DFT results

According to MVS, sodium yttrium oxide (space group No. 166) has a me* of 0.90 m_0.
According to PET-OMat-S (machine-learned potential), Zr2PtCo3Si4 (space group No. 115) has a Voigt–Reuss–Hill shear modulus of 77.59 GPa, a VRH-averaged elastic modulus E of 203.4 GPa, a second-order elastic constant C11 of 265.9 GPa, a second-order elastic constant C12 of 124.2 GPa, a second-order elastic constant C13 of 136.4 GPa and a second-order elastic constant C33 of 286.6 GPa.